Simulation summary

r2SCAN with the gap of HSE06, with independent particles gives SrNb6O16 [Amm2] a largest principal refractive index in the long-wavelength limit of 2.44 and an effective single-oscillator energy of 6.3 eV.